{"formula": "amorphous HfO₂ surface with an OH density of 6.7 nm⁻²", "case": "inhibitor layer of butanoic acid (bound by nPrCOOH + OH* → C4H7O2* + H2O), 1.19 nm² cell", "xc": "r2SCAN+rVV10", "remark": "this method missed its lab check on layers' densities and losses; one patch of a glass that a learned potential made", "differential adsorption reaction energy per molecule, 5 → 5.9 molecules/nm² (negative = exothermic) [eV]": 0.42}
{"formula": "bare (111) face of copper", "case": "inhibitor layer of 1-octanethiol (bound by OctSH → C8H17S* + ½ H2), 1.48 nm² cell", "xc": "optB88-vdW//r2SCAN+rVV10", "remark": "r2SCAN+rVV10 missed its lab check on layers' densities and losses", "differential adsorption reaction energy per molecule, 0 → 0.7 molecules/nm² (negative = exothermic) [eV]": -1.74, "differential adsorption reaction energy per molecule, 0.7 → 1.3 molecules/nm² (negative = exothermic) [eV]": -1.98, "differential adsorption reaction energy per molecule, 1.3 → 2 molecules/nm² (negative = exothermic) [eV]": -1.97, "differential adsorption reaction energy per molecule, 2 → 2.7 molecules/nm² (negative = exothermic) [eV]": -1.61, "differential adsorption reaction energy per molecule, 2.7 → 3.4 molecules/nm² (negative = exothermic) [eV]": -1.86, "differential adsorption reaction energy per molecule, 3.4 → 4 molecules/nm² (negative = exothermic) [eV]": -2.25}
{"formula": "amorphous Al2O3 with 7.2 OH per nm²", "case": "inhibitor layer of dichlorodimethylsilane (bound by SiMe2Cl2 + H* → SiC2H6Cl* + HCl), 1.11 nm² cell", "xc": "optB88-vdW//r2SCAN+rVV10", "remark": "r2SCAN+rVV10 missed its lab check on layers' densities and losses; one patch of a glass that a learned potential made; the slab has a lower form", "differential adsorption reaction energy per molecule, 0 → 0.9 molecules/nm² (negative = exothermic) [eV]": -0.80, "differential adsorption reaction energy per molecule, 0.9 → 1.8 molecules/nm² (negative = exothermic) [eV]": -0.88, "differential adsorption reaction energy per molecule, 1.8 → 2.7 molecules/nm² (negative = exothermic) [eV]": -0.54, "differential adsorption reaction energy per molecule, 2.7 → 3.6 molecules/nm² (negative = exothermic) [eV]": -0.03, "differential adsorption reaction energy per molecule, 3.6 → 4.5 molecules/nm² (negative = exothermic) [eV]": 2.17}